{"compound": "L12 NbRu3", "space_group": "Pm-3m", "system": "(001) in-plane biaxial strain of -2.4%", "method": "CHGNet 0.3.0 (machine-learned potential)", "mean atomic volume [Å³/atom]": 15.0}